According to MACE-MPA-0 (machine-learned potential), a neutral Pd self-interstitial (Pd_i) in NaPdPS4 (space group Fmmm) (relative to the pure elements, supercell of 28 atoms) has an E_form of 0.32 eV.
According to PBEsol, Sn substituting for Sb (site 2 of 7) in Al8AsSb7 (space group P3m1) (1 in 21) has a substitutional energy of 1.06 eV.
According to r2SCAN+SOC, the (010) facet of Sc2Te3 (space group C2/m) (slab thickness = 12.2 Å) (remark: doubtful: it includes the strain energy of another functional's geometry) has a surface energy γ of 0.35 J m-2.
According to EV93, Te substituting for I (next to 3 K, 2 Na and 1 Tl) in K2NaTlI4 (space group P2/m) (1 in 16) has a calculated max. energy gap near E_F of 2.891 eV and a calculated E_LUMO − E_HOMO of 0.650 eV.